Computed values

When the (10-10) surface of Sc4RhPd2Ag [R-3m] (6.7 Å film) is calculated with HISS (remark: doubtful: it includes the strain energy of another functional's geometry), the surface energy is 1.48 J/m².

We ran HISS+SOC on the (10$\bar{1}$0) face of TiNbSi [P$\bar{6}$2m, no. 189] (film 11.7 angstroms in thickness) (remark: doubtful: it includes the strain energy of another functional's geometry) and found that its surface energy is 2.81 J/m².

We ran LDA (VWN) on the (010) face of GaAlNSb [Cc, no. 9] (film 3.7 angstroms in thickness) (remark: doubtful: it includes the strain energy of another functional's geometry) and found that its surface energy is 0.44 J/m².

When the (110) face of Ta$_{8}$Ni [I4/mmm, no. 139] (film 6.7 angstroms in thickness) is calculated with optPBE-vdW (remark: doubtful: it includes the strain energy of another functional's geometry), the surface energy is 2.65 J/m².

When the (100) face of MnAuO$_{3}$ [P2$_{1}$/m, no. 11] (film 4.4 angstroms in thickness) is calculated with LDA+U (remark: not the ground state; doubtful: it includes the strain energy of another functional's geometry), the surface energy is 0.71 J/m².

When the (0001) surface of Ba2Ca7 [P-31m] (9.7 Å film) is calculated with optB88-vdW, the surface energy is 0.63 J/m².

When the (010) surface of Li3OsO4 [C2/m] (7.2 Å film) is calculated with DFT-PBEsol (remark: not the ground state), the surface energy is 1.10 J/m².

When the (11-20) surface of Ta2NbWC4 [R3m] (7.8 Å film) is calculated with PET-OMAD-S (machine-learned potential), the surface energy is 3.12 J/m².

When the (100) surface of Au5BiS4 [P-1] (4.0 Å film) is calculated with DFT-PBEsol, the surface energy is 0.32 J/m².

When the (001) surface of Pd6Al5 [Immm] (12.9 Å film) is calculated with DFT-PBEsol, the surface energy is 1.42 J/m².

We ran DFT-r2SCAN on the (001) face of CsZnBr$_{3}$ [C2/m, no. 12] (film 5.8 angstroms in thickness) and found that its surface energy is 0.07 J/m².

When the (110) face of RhPSe [P2$_{1}$3, no. 198] (film 8.2 angstroms in thickness) is calculated with WC (remark: doubtful: it includes the strain energy of another functional's geometry), the surface energy is 1.92 J/m².

When the (001) surface of CsI2Br [Pnma] (14.5 Å film) is calculated with DFT-HSE06, the surface energy is 0.06 J/m².

When the (10$\bar{1}$0) face of Y$_{3}$Ir$_{2}$NiAl$_{3}$ [P$\bar{6}$2m, no. 189] (film 12.0 angstroms in thickness) is calculated with DFT-r2SCAN, the surface energy is 1.65 J/m².

When the (101) surface of Ti6CBi2 [I4/mmm] (9.7 Å film) is calculated with WC (remark: doubtful: it includes the strain energy of another functional's geometry), the surface energy is 1.36 J/m².

We ran PET-MAD-S 1.6 (machine-learned potential) on the (110) face of V$_{8}$Mo$_{3}$ [C2/m, no. 12] (film 7.9 angstroms in thickness) and found that its surface energy is 3.17 J/m².

We ran MS-B86bl on the (110) face of In$_{2}$Ti$_{2}$O$_{7}$ [C2/m, no. 12] (film 5.2 angstroms in thickness) (remark: doubtful: it includes the strain energy of another functional's geometry) and found that its surface energy is 0.74 J/m².

We ran DFT (LDA) on the (0001) surface of trigonal Na3InCl6 [P-31c] (12.4 Å film) (remark: doubtful: it includes the strain energy of another functional's geometry) and found that its surface energy is 0.14 J/m².

We ran r2SCAN+SOC on the (11$\bar{2}$0) face of HfIrGe [P6$_{3}$mc, no. 186] (film 10.6 angstroms in thickness) (remark: doubtful: it includes the strain energy of another functional's geometry) and found that its surface energy is 1.54 J/m².

When the (110) face of LiTaIrAl [F$\bar{4}$3m, no. 216] (film 10.8 angstroms in thickness) is calculated with vdW-DF-C09 (remark: doubtful: it includes the strain energy of another functional's geometry), the surface energy is 2.74 J/m².

We ran SevenNet-0 (machine-learned potential) on the (100) face of YHOSe [P2$_{1}$/m, no. 11] (film 10.3 angstroms in thickness) and found that its surface energy is 0.44 J/m².

We ran vdW-DF2 on the (11$\bar{2}$0) face of AgCu$_{4}$Al$_{3}$ [P3m1, no. 156] (film 5.5 angstroms in thickness) (remark: doubtful: it includes the strain energy of another functional's geometry) and found that its surface energy is 0.87 J/m².

We ran AM05 on the (110) face of Sc$_{2}$RuIn [P4/mmm, no. 123] (film 6.9 angstroms in thickness) (remark: doubtful: it includes the strain energy of another functional's geometry) and found that its surface energy is 1.68 J/m².

When the (101) face of Sc$_{3}$Ru$_{2}$Au [P4/mmm, no. 123] (film 12.3 angstroms in thickness) is calculated with DFT-PBEsol, the surface energy is 2.17 J/m².

We ran DFT-PBEsol on the (010) face of TiVO$_{4}$ [P2$_{1}$/m, no. 11] (film 5.5 angstroms in thickness) and found that its surface energy is 0.27 J/m².

We ran r2SCAN+D3(BJ) on the (110) face of RuPt$_{4}$Pd [P4/mmm, no. 123] (film 3.9 angstroms in thickness) and found that its surface energy is 2.63 J/m².

We ran r2SCAN+SOC on the (100) face of ScTiIr [Pnma, no. 62] (film 9.7 angstroms in thickness) (remark: doubtful: it includes the strain energy of another functional's geometry) and found that its surface energy is 1.92 J/m².

When the (11$\bar{2}$0) face of BaAuGe [P$\bar{6}$m2, no. 187] (film 6.7 angstroms in thickness) is calculated with DFT-HSE06 (remark: doubtful: it includes the strain energy of another functional's geometry), the surface energy is 0.70 J/m².

When the (11-20) surface of Sc4InC2S [P-6m2] (5.0 Å film) is calculated with DFT-r2SCAN, the surface energy is 1.70 J/m².

We ran DFT-PBEsol on the (11$\bar{2}$0) face of InGa$_{4}$As$_{2}$Sb$_{3}$ [R3m, no. 160] (film 6.4 angstroms in thickness) and found that its surface energy is 0.58 J/m².

We ran DFT (LDA) on the (11$\bar{2}$0) face of CdHgSSe [P3m1, no. 156] (film 4.2 angstroms in thickness) and found that its surface energy is 0.40 J/m².

We ran DFT-r2SCAN on the (11$\bar{2}$0) face of NiAgCu$_{4}$Al$_{2}$ [R3m, no. 160] (film 10.3 angstroms in thickness) and found that its surface energy is 1.46 J/m².